DFT results

r2SCAN+rVV10 gives a Si atom (in Cl4Si2; bonded to Cl and Si, and to 2 O of the surface) of the adsorbed product of the step O-H* + O-Si(SiCl3)Cl2* → (O)2Si(SiCl3)Cl* + HCl (earlier: Si2Cl6 binds at O-H and loses Cl as HCl; SiCl3 = trichlorosilyl) on Si(100)-(2×1), with one OH and one H on each dimer, and every OH on the same side of the row (coverage 0.85 per nm²) (remark: the surface is metastable, as it has a lower form; the product may have lower forms) a bond length Si-Cl of 2.05 Å, a bond length Si-Si of 2.33 Å, a bond length Si-O (to the surface) of 1.63 Å and a height above the adsorbate-free surface's top heavy atom of 0.8 Å.
r2SCAN+rVV10 gives a Si atom (in ClSi; bonded to Cl, and to 4 Ta of the surface) of reacted SiHCl3 (split into ClSi (on Ta), H (on Ta) and 2 × Cl (on Ta)) on adsorbate-free Ta(110) (coverage 0.81 per nm²) (remark: other products may be lower) a bond length Si-Cl of 2.07 Å, a shortest bond length Si-Ta (to the surface) of 2.48 Å, a longest bond length Si-Ta (to the surface) of 2.82 Å and a height above the adsorbate-free surface's top heavy atom of 1.8 Å.